Computed values

formula, space group, system, functional, remark, result
single Au adatom on TiN(111) with 1 ML of F occupying the sites of the next N layer, -, -, r2SCAN+rVV10, "this method missed its lab check on metal adatoms; an idealized termination; one such structure, met by chance", adsorption energy relative to the gas-phase atom after incorporation into or restructuring of the surface -1.223 eV
GaAlSb2, P-4m2, "Cd on Al's site, an ordered alloy", DFT-HSE06, not checked against measurements, upper limit of the stable charge-state range 0.00 e; minimum stable charge q_min -1 e
"silanol-terminated SiO2 (α-cristobalite, (101) face) with 4.9 single ≡Si–OH sites per nm²", -, "C atom (bonded to 3 H and C; one of 9 alike) of intact adsorbed Al(tBu)3, 0.61 nm⁻² coverage", PBEsol ΔSCF on r2SCAN+rVV10 geometries, not checked against measurements, "core-level C 1s binding-energy shift (relative to C bonded to 3 H and C in gaseous Al(tBu)3, a mean over 9 such atoms) -0.88 eV"
monoclinic ZrO2, -, "substitutional Cu impurity at the Zr site (Cu_{Zr}), overall spin moment 0 μB when the defect charge is -1, 1 μB when it is -2", DFT-r2SCAN, the spin is unsure; such values missed their lab check, "PL FWHM (0 K, electron capture, initial charge -1) 0.55 eV"
a Si vacancy near the interface of SiO2 on the polar faces of 4H-SiC (model 4), -, "6.4 Å into the 4H-SiC from interface 2, the C face, (000-1), of 4H-SiC against SiO2, at a site bonded to 4 C", HISS, one site in one model; the defect moves or rebonds away from this site; a broken-symmetry spin state; the same calculation in HSE06 missed its lab check, U_eff (q = +1) 0.89 eV; U_eff (q = 0) -0.20 eV; U_eff (q = -1) 0.77 eV
cassiterite (SnO2), -, "N–N complex (N_{O}–N_{O}), C1 geometry, q = +2", DFT-r2SCAN, -, N-N bond distance at the defect site 1.286 Å; total magnetic moment (spin contribution) 2 μ_B
amorphous InGaZnO_x (In/Ga/Zn molar ratio 1/4/1), -, "O atom (bonded to 3 Ga at 1.88 to 1.94 Å), defect-free quenched configuration #6", r2SCAN with semicore states, such values missed their lab check; a learned potential made the glass, ¹⁷O quadrupolar coupling constant C_Q 4.71 MHz
ZB GaAs, -, "Mg–O complex (Mg_{Ga}–O_{As}), minimum-energy configuration at every charge state", DFT-HSE06, -, "change in defect formation energy at -1.5% volumetric strain under hydrostatic deformation, charge state -2, Fermi level at the VBM -103 meV; ΔEf at -2% biaxial strain in the (001) plane, lowest-energy defect orientation, q = -2, EF = E_VBM -533 meV; ΔE_form (-1% strain, uniaxial stress ∥ [110], q = -2, EF at VBM, most stable orientation) -221 meV"
Os, P63/mmc, "Ir diffusing by the vacancy mechanism, on the Os sublattice, in a pair with one Os vacancy", RPBE on r2SCAN geometries, the same calculation in r2SCAN missed its lab check on differences between solutes, activation energy of diffusion with equilibrium vacancies 5.91 eV; diffusion activation energy at constant vacancy concentration 2.84 eV
otherwise H-covered Si(110), -, "band of the scissor of PH2 bonded to Ge (one mode per cell) at the reacting site after the step PH3(g) → PH2* + H* (at two bonded surface atoms (bare Ge and bare Ge)), 1.3 nm² cell", r2SCAN+rVV10, the product may have lower forms, harmonic wavenumber 1081 cm^-1; harmonic wavenumber with deuterium substituted for hydrogen 775 cm^-1
clean (0001) surface of hexagonal La2O3, -, "surface O atom (bonded to O and 4 La; 2.1 Å below the adsorbate-free surface's top heavy atom) beside reacted SF6 (split into F4S (on La) and 2 × F (on La)), 0.83 nm⁻² coverage", r2SCAN ΔSCF on r2SCAN+rVV10 geometries, "its lab check passed, but had no case like this; the substrate's O line converged slowly; other products may be lower", O 1s BE shift from the substrate line (initial-state part only) 2.68 eV
RuO2(110) surface without adsorbates, -, "reaction N2H4 → NHNH2* + H* (dissociative adsorption), 1.18 nm² surface cell", RPBE//r2SCAN+rVV10, r2SCAN+rVV10 missed its lab check on barriers; its electronic state is in doubt; r2SCAN+rVV10's magnetism here may be an artefact, activation barrier relative to the adsorbed state 0.40 eV; TS energy vs. separated reactants -0.94 eV; reverse barrier 0.24 eV
a-GaZnO (Ga:Zn = 1:5), -, "Zn atom (with a share of the trapped electrons; neighbours O at 2.03, 2.05 and 2.05 Å; nearest metal Zn at 2.54 Å; 1.27 Å from the defect) at an O vacancy (charge 0; the missing O was bonded to 4 Zn; nearest metals Zn at 1.3 Å, Zn at 1.7 Å, Zn at 1.8 Å, Zn at 2.9 Å and Zn at 3.5 Å)", HSE06 ΔSCF on r2SCAN geometries, not checked against measurements; a learned potential made the glass, ΔBE(Zn 2p) relative to the Zn mean in the defect-free film -0.23 eV
an extra Pt atom in amorphous HfO2, -, "charge 0, mean over cells' lowest sites", HSE06 on r2SCAN geometries, not checked against measurements; a learned potential made the glass; the glass settled further in some cells, incorporation energy relative to an isolated Pt atom -2.75 eV
the reaction Mo(CH2CHCH2)Cp(CO)2* → Mo(CH2CHCH2)Cp(CO)* + CO* on Mo(321) precovered with 6.6 CO per nm², -, 1.67 nm² cell, harmonic transition-state theory on r2SCAN+rVV10//rev-vdW-DF2, "the same calculation in rev-vdW-DF2 missed its lab check on clean surfaces' barriers; an adsorbate's ring lies on the surface, and has nearly left its metal; the saddle has no imaginary mode on a rigid slab; the saddle is mainly another motion than the bond's breaking; may be too fast, as any rise to the separated fragments isn't counted", log10 of the forward rate coefficient in s⁻¹ at 200 °C 11.5; log10 of the forward rate coefficient in s⁻¹ at 300 °C 11.7; log10 of the forward rate coefficient in s⁻¹ at 400 °C 11.9
bixbyite In2O3, -, "substitutional Ag impurity at the In site (Ag_{In}), charge -1, spin 1/2, on the In site with 6 O at a mean 2.19 Å, about C2 symmetry, nucleus: Ag with 6 O at 2.12 to 2.52 Å, part of the defect and with the most spin", PBEsol on HSE06 geometries, "transition-metal guests' couplings missed their lab check; the orbital term is left out, and may be large", Fermi contact term a for ¹⁰⁷Ag 65.8 MHz; silver-107 anisotropic hyperfine interaction parameter b (with A∥ = a + 2b) 29.3 MHz
bare GaSb(110) surface, -, "reaction Te(C2H5)2(g) → TeC2H5* + C2H5* (dissociative adsorption; TeC2H5 goes to the Sb atom and C2H5 to the Ga atom) at two bonded surface atoms (bare Ga and bare Sb), 1.58 nm² surface cell", r2SCAN+rVV10, -, interatomic distance of the newly created Te-Sb bond in the reaction product 2.90 Å; interatomic distance of the newly created C-Ga bond in the reaction product 2.01 Å
HfO2, Pca21, "polar orthorhombic, axes b < c < a, uniaxial tension along [001], other stresses relaxed", DFT-r2SCAN, -, separation of the hafnium–oxygen neighbours most extended by the load at 0% applied tensile strain 2.139 Å; separation of the hafnium–oxygen neighbours most extended by the load at 1% applied tensile strain 2.148 Å; separation of the hafnium–oxygen neighbours most extended by the load at 2.5% applied tensile strain 2.164 Å; separation of the hafnium–oxygen neighbours most extended by the load at 5% applied tensile strain 2.201 Å; separation of the hafnium–oxygen neighbours most extended by the load at 7.5% applied tensile strain 2.276 Å; separation of the hafnium–oxygen neighbours most extended by the load at 8.8% applied tensile strain 2.343 Å
4H-SiC, P63mc, "C on Si's site next to Mg on Si's site, 4H polytype, charge 0, spin 1, on the hexagonal site of Si and the quasi-cubic site of Si, about C1 symmetry, nucleus: C with 3 C at 1.42 to 1.56 Å, part of the defect, 2.72 Å from the atom with the most spin", DD-PBE0 on HSE06 geometries, the ground state is unsure, isotropic ¹³C hyperfine coupling constant 3.44 MHz; axial component b of the carbon-13 hyperfine tensor (A∥ = a + 2b) -1.12 MHz; site spin magnetisation (Voronoi-cell integration) -0.014 electrons
dissociation of adsorbed NH2NH into adsorbed NHNH and H on Pt(111), -, -, optB88-vdW//rev-vdW-DF2, the same calculation in rev-vdW-DF2 missed its lab check, reaction barrier measured from the adsorbed reactant 1.00 eV
the reaction CH3CH(CH3)NC(CH2)NCH(CH2)CH2* → CH3C(CH3)NC(CH2)NCH(CH2)CH2* + H* on Ni/Si-terminated NiSi(010) (axes b < a < c), -, -, r2SCAN+rVV10//rev-vdW-DF2, the same calculation in rev-vdW-DF2 missed its lab check, reaction barrier measured from the adsorbed reactant 1.07 eV
amorphous In-Ga-Zn oxide (In:Ga:Zn = 2:3:1), -, "H atom (neighbours Ga at 1.63 Å (which has 4 O), In at 2.06 Å (5 O); nearest O at 2.39 and 2.68 Å) at an O vacancy with one H 2.9 Å away (charge -1; as H on metal; the missing O was bonded to 2 In and 2 Ga; the metals nearest to the vacant site are Zn at 0.9 Å, In at 2.2 Å, In at 2.4 Å, Ga at 2.6 Å and Zn at 3.4 Å)", HSE06 on r2SCAN geometries, "such values missed their lab check, which had only other elements; a learned potential made the glass; metals trap two of the electrons, and in HSE06 such forms are almost never as stable as charge +1", ²H NMR quadrupolar coupling parameter C_Q 0.058 MHz; η (EFG) 0.41
bare (010) β-Ga2O3, -, "surface Ga atom (bonded to 5 O; 1.7 Å below the adsorbate-free surface's top heavy atom) beside reacted AlMe2Cl (split into CH3AlCl (on Ga and O) and CH3 (on Ga)), 0.73 nm⁻² coverage", r2SCAN+rVV10, "the surface is metastable, as it has a lower form; other products may be lower", shortest Ga–O bond length 1.84 Å; distance from Ga to its farthest bonded O neighbor 2.11 Å
amorphous InGaZnO_x (In/Ga/Zn molar ratio 2/1/2), -, "O atom (bonded to 2 In, 1 Ga and 1 Zn; 2.52 Å from the defect) at interstitial H (charge -1; as H on metal; nearest metals Ga at 1.7 Å, In at 1.8 Å, Zn at 3.0 Å, In at 3.0 Å and Zn at 3.1 Å)", HSE06 on r2SCAN geometries, such values missed their lab check; a learned potential made the glass; usually not the lowest form at this charge; includes a lasting rearrangement of the glass, ¹⁷O quadrupolar coupling constant C_Q 1.96 MHz
"H3PO4-assisted aqueous-phase reaction Ge(OH)3-GeH3 + H2O (Ge–Ge cleavage, Ge cluster model)", -, "3 additional explicit water molecules, 1 M etchant, associative pathway, not the lowest path found", r2SCAN-D4/SMD//B3LYP-D4, this method missed its lab check; ωB97M-V's barriers for Ge and SiGe are far above those from measured etch rates, "overall free-energy barrier ΔG‡ (25 °C, largest climb from the reactants or any earlier minimum) 157.6 kJ mol⁻¹"
interstitial H in the near-interface region of the HfO2/GaAs(110) system, -, "0.2 Å into the GaAs from interface 2, the lower (110) face of GaAs against HfO2, bonded to 1 O at charge +1, bonded to 2 Hf at charge -1", DFT-HSE06, one site in one model; its depth differs with its charge; this method missed its lab check, "(+1/-1) charge transition level above the VBM of GaAs 0.65 eV; energy from the +1/-1 defect transition level up to the GaAs CBM 0.60 eV; trap energy ET − EV for the +1/-1 transition, with respect to the a-HfO2 valence band 3.75 eV; EC − Et (+1/-1, a-HfO2) 1.80 eV"
"In single atom on pristine 1H-phase WSe2 monolayer, free-standing", -, -, rev-vdW-DF2 on r2SCAN+rVV10 geometries, the same calculation in r2SCAN+rVV10 missed its lab check, "E_ads at the most favorable site, referenced to the isolated atom, positive for binding 0.93 eV"
gaseous GaMe3(SMe2), -, name: (dimethyl sulfide)trimethylgallium, G0W0@ωB97X-D3(BJ)//ωB97X-D3(BJ), not checked against measurements, "BE of occupied level 14 (levels counted from the highest, degeneracies grouped) 24.3 eV; BE of occupied level 15 (levels counted from the highest, degeneracies grouped) 25.9 eV"
single Ta adatom on 3% biaxially tensile-strained Cu(100), -, -, transition-state theory on RPBE with r2SCAN+rVV10's prefactor, "not checked against measurements; the adatom is metastable, as it's lower once it enters or rearranges the surface; functionals disagree on its spin", adatom hop rate per path along the easy diffusion direction at 25 °C 4.4 s⁻¹; adatom hop rate per path along the easy diffusion direction at 100 °C 1000 s⁻¹; adatom hop rate per path along the easy diffusion direction at 250 °C 490000 s⁻¹; adatom hop rate per path along the easy diffusion direction at 400 °C 1.5e+07 s⁻¹
aqueous-phase B–O bond breaking in the B(OH)F-OSi(OH)3 borosilicate-glass cluster model by HF and HCl, -, "extra explicit H2O: 3, etchant: 1 mol/L, preassociated, mechanism: associative", PBE0-D3(BJ)/SMD//B3LYP-D4, "this method missed its lab check; the change with temperature is unreliable; rough, as its top isn't a saddle", per-bond log10 TST rate (rate in s⁻¹) for 1 M preassociated etchant at T = 80 °C 6.5
MgZn3Se4, P-43m, "substitutional Si impurity at the Se site (Si_{Se}), alloy with ordered site occupancies", DFT-HSE06, -, "r_min(Si–Se), charge state q = +4 2.33 Å; off-center distance of the Si dopant, charge state +4 2.43 Å; r_min(Si–Zn), charge state q = +2 2.30 Å; off-center distance of the Si dopant, charge state +2 1.82 Å; r_min(Si–Zn), charge state q = 0 2.38 Å; off-center distance of the Si dopant, charge state 0 0.69 Å"
interstitial O near the SiO2/Si(110) interface, -, "site 5.7 Å deep on the a-SiO2 side of interface 2, coordination 1 H + 1 O for q = 0, 1 H + 1 Si for q = -2", HISS, one site in one model; the defect moves or rebonds away from this site; not converged with the cell's size; the same calculation in HSE06 missed its lab check, (0/-2) charge transition level above the Si VBM 0.94 eV